Within a fit to the RPA's screening (on r²SCAN's bands), ZnAl2GeN4 [P-42m] is found to have an inverse screening length of 1.42 Å⁻¹.
KNa2As [Fm-3m] was studied in a fit to the RPA's screening (on r²SCAN's bands), where its inverse screening length equals 1.08 Å⁻¹.